Simulation summary

[r2SCAN] CaIr2Al2 in P4/nmm, #129, iridium-193 Mössbauer spectra: average isomer shift relative to Ir metal = 1.12 mm/s
[r²SCAN+U shifted to the HSE06 gap] Ca2MnTa2O8 in C2/c, #15: long-wavelength refractive index = 2.00, electronic contribution to the dielectric constant = 3.99, 589 nm refractive index = 2.04, long-wavelength birefringence = 0.053, birefringence Δn at 589 nm = 0.057, V-number = 34
[r2SCAN] TiNb3Al4 in Pmn21: average Bader charge of Ti = 0.90 e, average Bader charge of Nb = -0.10 e, average Bader charge of Al = -0.15 e
[r²SCAN+rVV10] UCl3·6H2O in P2/c, #13: electron effective mass at 12° from the normal to the bc plane = 0.55 mₑ, electron effective mass along b = 0.66 mₑ, effective mass of electrons at an angle of 12° to the crystallographic c axis = 0.69 mₑ
[r²SCAN+rVV10] Ba2Bi3 in Immm, #71: mean imaginary dielectric constant ε₂ due to interband transitions at wavelengths of 800 to 2500 nm = 9.5
[r2SCAN] Sr4PdIn3 in Pmm2: plasma frequency ω_p = 3.04 eV, v_F,rms = 4.71 ×10⁵ m/s, product of resistivity and mean free path = 26.8 ×10⁻¹⁶ Ω m², lowest plasma frequency ω_p = 1.46 eV, largest principal plasma frequency = 4.18 eV, resistivity scaling figure of merit ρλ for the best axis = 15.3 ×10⁻¹⁶ Ω m²
[r2SCAN] SrAu7In2Si2 in C2/m, #12: interband part of Im ε(ω) at a photon energy of 0.5 eV = 63, interband part of Im ε(ω) at a photon energy of 0.75 eV = 40, interband part of Im ε(ω) at a photon energy of 1 eV = 35, interband part of Im ε(ω) at a photon energy of 1.25 eV = 36, interband part of Im ε(ω) at a photon energy of 1.5 eV = 33, interband part of Im ε(ω) at a photon energy of 2 eV = 20
[r²SCAN+rVV10] Td-niobium iridium tetratelluride: Ir 5d partial density of states at the Fermi level per eV per Ir atom = 0.046, Nb 4d partial density of states at the Fermi level per eV per Nb atom = 0.47, Te 5s partial density of states at the Fermi level per eV per Te atom = 0.003, Te 5p partial density of states at the Fermi level per eV per Te atom = 0.11
[r²SCAN+U] Ba3YFe2O9 in P-3m1, #164: plasma frequency ω_p = 2.07 eV, v_F,rms = 3.76 ×10⁵ m/s, product of resistivity and mean free path = 44.4 ×10⁻¹⁶ Ω m², lowest plasma frequency ω_p = 2.06 eV, largest principal plasma frequency = 2.07 eV, resistivity scaling figure of merit ρλ for the best axis = 43.9 ×10⁻¹⁶ Ω m²
[r²SCAN+rVV10] LaHP2O7·3H2O in Aea2: La 5d PDOS per atom integrated over occupied states = 1.1, occupied La 5d band centre relative to the VBM = -3.20 eV, La 4f PDOS per atom integrated over occupied states = 0.2, occupied La 4f band centre relative to the VBM = -2.12 eV, H 1s PDOS per atom integrated over occupied states = 0.4, occupied H 1s band centre relative to the VBM = -6.49 eV
[r²SCAN+U] BaInVF6 in P3m1, #156: volume magnetization μ_0M = 0.17 T
[r2SCAN] AcPaNi2Si2 in P-3m1, #164: silicon electric field gradient (V_zz) = 0.84 ×10²¹ V/m², EFG asymmetry (Si) = 0.00
[r2SCAN] La4PdZn3 in P4/mmm, #123: Fermi-level density of states = 0.87 per eV per atom
[r2SCAN] Ba2Pd6ZnGa in C2/m, #12: average atomic basin volume of barium from Bader analysis = 26.0 Å³, average atomic basin volume of palladium from Bader analysis = 22.1 Å³, average atomic basin volume of zinc from Bader analysis = 15.9 Å³, average atomic basin volume of gallium from Bader analysis = 15.9 Å³
[r2SCAN] Ta2CuZn3 in P63/mmc, #194: lightness (L*) = 77, a* value = 2, b* = 4, chroma (C*_ab) = 5
[r2SCAN] YRhPd2B in P4/mmm: absorption cross section per unit volume of a small sphere in water from 400 to 700 nm = 14 μm²/μm³, absorption cross section per unit volume of a small sphere in water from 700 to 1350 nm = 5.9 μm²/μm³